Calculated properties

DFT-r2SCAN predicts that SrCaGe2N2 [P21/m] (2 + 2 superlattice) has a mean Ca–neighbor distance (5 nearest neighbors) of 2.560 Å and a mean Sr–neighbor distance (5 nearest neighbors) of 2.687 Å.